r2SCAN+U predicts that AgNi4O5 (C2/m) has a maximum on-site magnetic moment of 1.66 μ_B, a magnetization of 0.00 T and a FM stabilisation energy against the most favourable competing order of -66 meV per magnetic atom.
HSE06 with spin-orbit coupling predicts that tetragonal ordered FrSr0.75Ca0.25Bi (P4/nmm) has a theoretical electronic band gap of 0.7 eV.
G0W0@HSE06 with spin-orbit coupling gives cubic NaBiHg4Se3 (P-43m) (start: HSE06) an energy margin of the class assignment at the G0W0 level of 0.90 eV, a signed inversion gap at the G0W0 level (negative when bands are inverted) of -1.34 eV and a lasting inversion energy from one-shot GW of -0.90 eV.
GGA-PBEsol predicts that Sc4MgMn (F-43m) has a shear modulus of 19 GPa and a modulus of elasticity of 51 GPa.
r²SCAN gives Sr3MgGeP4 (P212121) a ΔE_f of -1.0 eV atom⁻¹.
r²SCAN predicts that a hexagonal Co2GaGe(20-21) slab (P-6m2) has a γ_surf of 1.2 J/m².
r²SCAN predicts that orthorhombic Ba5SrAuScHf2Ti2O18 (Imm2) has a theoretical density of 7.18 g/cm³, a signed distance to the hull of all other phases (positive above) of 19 meV atom⁻¹ and a crystal binding energy relative to isolated atoms of 6.21 eV atom⁻¹.
r²SCAN predicts that LaV2Ag (Cmcm) has a maximum on-site magnetic moment of 1.85 μ_B, a magnetization of 0.01 T and a magnitude of the spin polarization at the Fermi level of 1 %.
r²SCAN predicts that orthorhombic Pt9Si (Cmcm) has a theoretical density of 19.25 g/cm³, a signed distance to the hull of all other phases (positive above) of 17 meV atom⁻¹, a crystal binding energy relative to isolated atoms of 5.80 eV atom⁻¹ and a Fermi-level density of states of 1.12 per eV per atom.
r²SCAN gives tetragonal W7Ge3 (P4/nmm) (non-spin-polarized) a V/N of 15 A^3/atom.
r²SCAN predicts that tetragonal YCoC (P42/mmc) has a B_0 of 136 GPa.
r²SCAN gives tetragonal NaLaRu4As4 (P4/mmm) a ΔE_f of -0.6 eV atom⁻¹.